Calculated properties

Crystal, Space group, Method, Remark, Energy of mixing from LiCdAs and LiZnAs in the F-43m structure [meV/atom]
tetragonal ordered LiZn₀.₅Cd₀.₅As, "P4̄m2, No. 115", hybrid DFT (HSE06), doubtful: it includes the strain energy of another functional's geometry, 6.855